Simulation summary

amorphous gallium zinc oxide with an atomic Ga:Zn ratio of 1:1, O atom (bonded to 1 Ga and 2 Zn; to 1 Ga and 3 Zn without the defect; 3.38 Å from the defect) at an O vacancy holding two H (charge +2; as one H on metal and a hydroxyl; the missing O was bonded to 2 Ga and 1 Zn; nearest metals Ga at 1.7 Å, Ga at 1.9 Å, Zn at 2.3 Å, Zn at 2.7 Å and Ga at 3.4 Å); LAK on r2SCAN geometries (remark: such values missed their lab check; a learned potential made the glass); electric quadrupole coupling constant C_Q of the O-17 nucleus 4.33 MHz
amorphous indium zinc oxide with an atomic In:Zn ratio of 2:1, O atom (bonded to 4 In and 1 Zn; 3.06 Å from the defect) at interstitial H (charge -1; as H on metal; nearest metals In at 1.9 Å, In at 1.9 Å, In at 2.5 Å, In at 3.1 Å and In at 3.4 Å); HSE06 on r2SCAN geometries (remark: such values missed their lab check; a learned potential made the glass; the structure isn't a minimum in HSE06; usually not the lowest form at this charge; includes a lasting rearrangement of the glass); electric quadrupole coupling constant C_Q of the O-17 nucleus -1.56 MHz
non-crystalline In–Ga–Zn oxide with [In]:[Ga]:[Zn] = 1:3:6, O atom (bonded to 1 Ga and 3 Zn; 2.64 Å from the defect) at an O vacancy holding two H (charge +2; as one H on metal and a hydroxyl; the missing O was bonded to 1 Ga and 3 Zn; nearest metals Ga at 1.6 Å, Zn at 2.1 Å, Zn at 2.1 Å, Zn at 2.6 Å and In at 3.4 Å); r2SCAN (remark: such values missed their lab check; a learned potential made the glass; the sign means little, as η is near 1); electric quadrupole coupling constant C_Q of the O-17 nucleus 2.77 MHz; electric field gradient asymmetry parameter 0.91
amorphous InGaZnO$_{4}$ generated with a cooling rate of 3 K/ps, O atom (bonded to 1 In, 1 Ga and 1 Zn; 2.75 Å from the defect) at an O vacancy holding one H (charge -1; as H on metal; the missing O was bonded to 1 In, 1 Ga and 1 Zn; nearest metals Ga at 1.6 Å, In at 1.9 Å, Zn at 1.9 Å, Ga at 3.2 Å and In at 3.5 Å); r2SCAN (remark: such values missed their lab check; a learned potential made the glass; metals trap two of the electrons, and in HSE06 such forms are almost never as stable as charge +1; includes a lasting rearrangement of the glass); electric quadrupole coupling constant C_Q of the O-17 nucleus 4.52 MHz; electric field gradient asymmetry parameter 0.72
non-crystalline In–Ga–Zn oxide with [In]:[Ga]:[Zn] = 1:3:2, O atom (bonded to 2 In and 1 Ga at 1.87 to 2.20 Å), sample 8, generated by quenching, no defect introduced; r2SCAN (remark: such values missed their lab check; a learned potential made the glass); electric quadrupole coupling constant C_Q of the O-17 nucleus 3.97 MHz; electric field gradient asymmetry parameter 0.31
non-crystalline In–Ga–Zn oxide with [In]:[Ga]:[Zn] = 5:1:3, O atom (bonded to 4 In; 3.09 Å from the defect) at an O vacancy holding one H (charge +1; as H on metal; the missing O was bonded to 2 In and 2 Zn; nearest metals In at 1.9 Å, Zn at 2.0 Å, Zn at 2.4 Å, In at 2.6 Å and Ga at 3.5 Å); r2SCAN (remark: such values missed their lab check; a learned potential made the glass); electric quadrupole coupling constant C_Q of the O-17 nucleus 2.06 MHz; electric field gradient asymmetry parameter 0.65
amorphous Ga-Zn oxide (Ga:Zn = 2:1), O atom (bonded to 3 Ga; 3.36 Å from the defect) at an O vacancy (charge +2; the missing O was bonded to 2 Ga and 1 Zn; nearest metals Ga at 1.8 Å, Zn at 2.3 Å, Ga at 2.4 Å, Ga at 3.1 Å and Ga at 3.1 Å); LAK on r2SCAN geometries (remark: such values missed their lab check; a learned potential made the glass); electric quadrupole coupling constant C_Q of the O-17 nucleus 4.51 MHz
amorphous indium gallium oxide with an atomic In:Ga ratio of 2:1, O atom (bonded to 3 In; 3.24 Å from the defect) at an O vacancy holding one H (charge -1; as H on metal; the missing O was bonded to 2 In and 1 Ga; nearest metals Ga at 1.9 Å, In at 2.1 Å, In at 2.3 Å, In at 3.2 Å and Ga at 3.3 Å); LAK on r2SCAN geometries (remark: such values missed their lab check; a learned potential made the glass; metals trap two of the electrons, and in HSE06 such forms are almost never as stable as charge +1); electric quadrupole coupling constant C_Q of the O-17 nucleus 6.02 MHz